Calculated properties

Within DFT-LDA, SrAlInSnO6 (space group R3) is found to have a ΔE_mix vs. R-3 SrIn2SnO6 and R-3 SrAl2SnO6 of 20.81 meV/atom.